{"compound": "H-decorated hcp Ru (10 -6 -4 1)/(8 -6 -2 -9) 70° asymmetric GB", "system": "lowest-energy configuration from the search, coverage 3.97 nm⁻²", "method": "r²SCAN", "remark": "not checked against measurements", "average segregation energy per solute atom (reference: most stable site in bulk Ru, negative if bound) [eV]": -0.38}